Calculated properties

At the BEEF-vdW on rev-vdW-DF2 geometries level, an ordered monolayer of the thiol C6H6S (R-SH → RS* + H*, R = phenyl, H* on a surface anion) on bare β-Ga2O3(010) (1.46 molecules per nm², 1 per cell) (remark: not checked against measurements; the uncoated surface has a lower, rebuilt form) shows a reaction energy per molecule (from the uncoated surface and the gas, negative if favourable) of -2.44 eV.
According to BEEF-vdW on rev-vdW-DF2 geometries, an ordered monolayer of the alcohol C18H38O (R-OH → RO* + ½ H2, R = octadecyl) on bare Ta(110) (4.35 molecules per nm², 1 per cell) (remark: not checked against measurements) has a reaction energy per molecule (from the uncoated surface and the gas, negative if favourable) of -3.19 eV and a work function of the uncoated surface of 5.01 eV.
According to r²SCAN+rVV10 on rev-vdW-DF2 geometries, an ordered monolayer of the phosphonic acid C4H11O3P (R-PO(OH)2 → RPO3H* + ½ H2, R = butyl) on bare TiC(100) (4.29 molecules per nm², 2 per cell) (remark: not checked against measurements) has a reaction energy per molecule (from the uncoated surface and the gas, negative if favourable) of -2.17 eV and a work function of the uncoated surface of 4.55 eV.
At the rev-vdW-DF2 level, an ordered monolayer of the thiol C11H24S (R-SH → RS* + ½ H2, R = undecyl) on unmodified rhodium (111) (coverage 4.6 molecules nm⁻², 2 per surface cell) (remark: not checked against measurements) shows a reaction energy per molecule (from the uncoated surface and the gas, negative if favourable) of -2.83 eV, a reaction energy per area (from the uncoated surface and the gas, negative if favourable) of -13.0 eV/nm² and a work function of the uncoated surface of 5.46 eV.
According to r²SCAN+rVV10 on rev-vdW-DF2 geometries, an ordered monolayer of the carboxylic acid C7HF5O2 (R-COOH → RCOO* + H*, R = pentafluorophenyl, H* on a surface anion) on bare α-Al2O3(0001) (2.56 molecules per nm², 1 per cell) (remark: not checked against measurements) has a reaction energy per molecule (from the uncoated surface and the gas, negative if favourable) of -2.83 eV.
According to optB88-vdW on rev-vdW-DF2 geometries, an ordered monolayer of the phosphonic acid C12H27O3P (R-PO(OH)2 → RPO3H* + H*, R = dodecyl, H* on a surface anion) on clean GaN(10-10) surface (coverage 4.06 molecules nm⁻², 2 per surface cell) (remark: not checked against measurements; protons moved, so the layer isn't quite the equation's product) has a reaction energy per molecule (from the uncoated surface and the gas, negative if favourable) of -5.76 eV.
According to optB88-vdW on rev-vdW-DF2 geometries, an ordered monolayer of the carboxylic acid C12H22O2 (R-COOH → RCOO* + ½ H2, R = undec-10-enyl) on unmodified tungsten (110) (coverage 4.72 molecules nm⁻², 1 per surface cell) (remark: not checked against measurements; a carboxylate has bent over, and binds through its carbon too) has a reaction energy per molecule (from the uncoated surface and the gas, negative if favourable) of -3.40 eV.
According to rev-vdW-DF2, an ordered monolayer of the phosphonic acid C2H7O3P (R-PO(OH)2 → RPO3H* + H*, R = ethyl, H* on a surface anion) on bare AlN(10-10) (4.32 molecules per nm², 2 per cell) (remark: not checked against measurements; protons moved, so the layer isn't quite the equation's product; the molecules pull a cation off the surface, and may etch it) has a reaction energy per molecule (from the uncoated surface and the gas, negative if favourable) of -5.75 eV and a reaction energy per area (from the uncoated surface and the gas, negative if favourable) of -24.8 eV/nm².
According to rev-vdW-DF2, an ordered monolayer of the silanetriol C6H3F5O3Si (O-H* + R-Si(OH)3 → O-Si(OH)2R* + H2O, R = pentafluorophenyl) on 4H-SiC(0001) with one OH on every top-layer Si atom (coverage 3.49 molecules nm⁻², 2 per surface cell) (remark: not checked against measurements; on the hexagonally stacked one of this polytype's two terraces; the silanes aren't cross-linked) has a reaction energy per molecule (from the uncoated surface and the gas, negative if favourable) of -0.31 eV and a reaction energy per area (from the uncoated surface and the gas, negative if favourable) of -1.1 eV/nm².
According to r²SCAN+rVV10 on rev-vdW-DF2 geometries, an ordered monolayer of the phosphonic acid C4H11O3P (R-PO(OH)2 → RPO3H* + ½ H2, R = butyl) on clean NiAl(110) surface (coverage 4.33 molecules nm⁻², 1 per surface cell) (remark: not checked against measurements) has a reaction energy per molecule (from the uncoated surface and the gas, negative if favourable) of -2.64 eV and a work function of the uncoated surface of 4.90 eV.
According to rev-vdW-DF2, an ordered monolayer of the thiol C11H22S (R-SH → RS* + H*, R = undec-10-enyl, H* on a surface anion) on uncoated rutile-phase TiO2(110) (coverage 2.61 molecules nm⁻², 1 per surface cell) (remark: not checked against measurements; sensitive to the slab's thickness; protons moved, so the layer isn't quite the equation's product) has a reaction energy per molecule (from the uncoated surface and the gas, negative if favourable) of -1.75 eV and a reaction energy per area (from the uncoated surface and the gas, negative if favourable) of -4.6 eV/nm².
At the rev-vdW-DF2 level, an ordered monolayer of the alkyne C12H5F17 (R-C≡CH → RCC* + ½ H2, R = 1H,1H,2H,2H-perfluorodecyl) on clean RuAl(110) surface (coverage 2.66 molecules nm⁻², 1 per surface cell) (remark: not checked against measurements; r2SCAN+rVV10's magnetism here may be an artefact) shows a reaction energy per molecule (from the uncoated surface and the gas, negative if favourable) of -2.98 eV, a reaction energy per area (from the uncoated surface and the gas, negative if favourable) of -7.9 eV/nm² and a work function of the uncoated surface of 4.94 eV.
According to r²SCAN+rVV10 on rev-vdW-DF2 geometries, an ordered monolayer of the carboxylic acid C11H5F17O2 (R-COOH → RCOO* + ½ H2, R = 1H,1H,2H,2H-perfluorodecyl) on unmodified titanium (0001) (coverage 3.37 molecules nm⁻², 1 per surface cell) (remark: not checked against measurements; r2SCAN+rVV10's magnetism here may be an artefact; a carboxylate has bent over, and binds through its carbon too; without spin, though the layer may be magnetic) has a reaction energy per molecule (from the uncoated surface and the gas, negative if favourable) of -6.29 eV.
According to optB88-vdW on rev-vdW-DF2 geometries, an ordered monolayer of the carboxylic acid C19H38O2 (R-COOH → RCOO* + ½ H2, R = octadecyl) on bare θ-TaN(0001), ending in Ta (4.48 molecules per nm², 1 per cell) (remark: not checked against measurements; the uncoated surface has a lower, rebuilt form; a carboxylate has bent over, and binds through its carbon too) has a reaction energy per molecule (from the uncoated surface and the gas, negative if favourable) of -5.25 eV.
At the optB88-vdW on rev-vdW-DF2 geometries level, an ordered monolayer of the sulfonic acid C10H5F17O3S (R-SO3H → RSO3* + ½ H2, R = 1H,1H,2H,2H-perfluorodecyl) on bare TiN(100) (3.2 molecules per nm², 2 per cell) (remark: not checked against measurements) shows a reaction energy per molecule (from the uncoated surface and the gas, negative if favourable) of -4.02 eV.
According to rev-vdW-DF2, an ordered monolayer of the carboxylic acid C7H5F9O2 (R-COOH → RCOO* + ½ H2, R = 1H,1H,2H,2H-perfluorohexyl) on unmodified gold (111) (coverage 2.75 molecules nm⁻², 1 per surface cell) (remark: not checked against measurements; without the herringbone reconstruction) has a reaction energy per molecule (from the uncoated surface and the gas, negative if favourable) of -0.11 eV, a reaction energy per area (from the uncoated surface and the gas, negative if favourable) of -0.3 eV/nm² and a work function of the uncoated surface of 5.48 eV.
According to r²SCAN+rVV10 on rev-vdW-DF2 geometries, an ordered monolayer of the carboxylic acid C7HF5O2 (R-COOH → RCOO* + ½ H2, R = pentafluorophenyl) on unmodified nickel (111) (coverage 3.85 molecules nm⁻², 2 per surface cell) (remark: not checked against measurements) has a reaction energy per molecule (from the uncoated surface and the gas, negative if favourable) of -1.76 eV and a work function of the uncoated surface of 5.01 eV.
At the rev-vdW-DF2 level, an ordered monolayer of the thiol C4H10S (R-SH → RS* + ½ H2, R = butyl) on unmodified copper (110) (coverage 5.58 molecules nm⁻², 1 per surface cell) (remark: not checked against measurements; without the metal adatoms that real thiolates bind; a thicker slab binds a little more weakly) shows a reaction energy per molecule (from the uncoated surface and the gas, negative if favourable) of -1.75 eV and a reaction energy per area (from the uncoated surface and the gas, negative if favourable) of -9.8 eV/nm².
According to r²SCAN+rVV10 on rev-vdW-DF2 geometries, an ordered monolayer of the alkyne C6H10 (R-C≡CH → RCC* + ½ H2, R = butyl) on unmodified platinum (111) (coverage 5 molecules nm⁻², 1 per surface cell) (remark: not checked against measurements) has a reaction energy per molecule (from the uncoated surface and the gas, negative if favourable) of -1.78 eV and a work function of the uncoated surface of 5.84 eV.
At the optB88-vdW on rev-vdW-DF2 geometries level, an ordered monolayer of the sulfonic acid C18H38O3S (R-SO3H → RSO3* + H*, R = octadecyl, H* on a surface anion) on uncoated rutile-phase GeO2(110) (coverage 3.74 molecules nm⁻², 2 per surface cell) (remark: not checked against measurements; sensitive to the slab's thickness) shows a reaction energy per molecule (from the uncoated surface and the gas, negative if favourable) of -4.11 eV.
According to rev-vdW-DF2, an ordered monolayer of the thiol C8H18S (R-SH → RS* + ½ H2, R = octyl) on unmodified niobium (110) (coverage 4.34 molecules nm⁻², 1 per surface cell) (remark: not checked against measurements) has a reaction energy per molecule (from the uncoated surface and the gas, negative if favourable) of -3.35 eV, a reaction energy per area (from the uncoated surface and the gas, negative if favourable) of -14.6 eV/nm² and a work function of the uncoated surface of 4.68 eV.
At the BEEF-vdW on rev-vdW-DF2 geometries level, an ordered monolayer of the carboxylic acid C12H25NO2 (R-COOH → RCOO* + H*, R = 11-aminoundecyl, H* on a surface anion) on pristine (10-10) surface of wurtzite ZnO (coverage 4.47 molecules nm⁻², 3 per surface cell) (remark: not checked against measurements) shows a reaction energy per molecule (from the uncoated surface and the gas, negative if favourable) of -2.60 eV.
At the rev-vdW-DF2 level, an ordered monolayer of the thiol C11H22S (R-SH → RS* + H*, R = undec-10-enyl, H* on a surface anion) on (-111) face of bare monoclinic ZrO2 (coverage 4.51 molecules nm⁻², 2 per surface cell) (remark: not checked against measurements; protons moved, so the layer isn't quite the equation's product) shows a reaction energy per molecule (from the uncoated surface and the gas, negative if favourable) of -1.87 eV and a reaction energy per area (from the uncoated surface and the gas, negative if favourable) of -8.4 eV/nm².
According to BEEF-vdW on rev-vdW-DF2 geometries, an ordered monolayer of the carboxylic acid C12H24O2 (R-COOH → RCOO* + ½ H2, R = undecyl) on bare Ag(111) (4.63 molecules per nm², 1 per cell) (remark: not checked against measurements) has a reaction energy per molecule (from the uncoated surface and the gas, negative if favourable) of -0.68 eV and a work function of the uncoated surface of 4.65 eV.